Crystal & Space group & Method & Result \\
\hline
HfPb & Cmcm & PET-OMat-S (machine-learned potential) & G$_{H}$ 26.95 GPa; Young's modulus E in the Hill approximation 73.18 GPa; ω$_{max}$(Γ) of the simulation cell 149.0 cm⁻¹; Poisson's ratio ν$_{H}$ in the Hill approximation 0.358; polycrystalline P-wave velocity 3.012 km/s; shear sound speed (polycrystalline) 1.417 km/s \\
CeOI2 & R3m & rev-vdW-DF2 & G$_{H}$ 17.38 GPa; Young's modulus E in the Hill approximation 45.35 GPa; elastic tensor component C$_{11}$ 117.3 GPa; elastic tensor component C$_{12}$ 61.91 GPa; elastic tensor component C$_{13}$ 10.35 GPa \\
Cd4S2SeTe & I-42m & PET-MAD-S 1.6+D3(BJ) (machine-learned potential) & G$_{H}$ 14.50 GPa; Young's modulus E in the Hill approximation 39.82 GPa; ω$_{max}$(Γ) of the simulation cell 276.4 cm⁻¹; relative energy vs. P-4m2 ordering -2.008 meV per atom; Poisson's ratio ν$_{H}$ in the Hill approximation 0.373; polycrystalline P-wave velocity 3.657 km/s \\
Li$_{2}$ZnSiS$_{2}$Te$_{2}$ & C2 & PET-OMat-S (machine-learned potential) & G$_{H}$ 18.43 GPa; Young's modulus E in the Hill approximation 47.31 GPa; Poisson's ratio ν$_{H}$ in the Hill approximation 0.283; polycrystalline P-wave velocity 4.050 km/s; shear sound speed (polycrystalline) 2.227 km/s; Debye temperature from elastic wave velocities 256.8 K \\